DFT results

Within MVS, SrCaS2O8 (space group R-3) (+1.6% uniaxial strain along [0001]) is found to have a harmonic average of the effective mass of holes over crystal directions of 2.768 m₀.
ordered LiBr₀.₅I₀.₅ (space group P4/mmm, no. 123) was studied in DFT (PBEsol), where its calculated bandgap equals 4.4 eV.
Within vdW-DF2, tetragonal Rh₂CoSb (remark: doubtful: it includes the strain energy of another functional's geometry) is found to have a formation energy from the elements of 0.1 eV atom⁻¹.
Ti2CuAl (space group Pmmm) (+3% biaxial strain in the (001) plane, other dimensions held) was studied in DFT (PBEsol), where its DOS within ~0.2 eV of EF equals 0.878 states/eV per atom, its E_strained − E_unstrained equals 22.40 meV per atom and its mean in-plane stress σ∥ (positive = tensile) equals 7.825 GPa.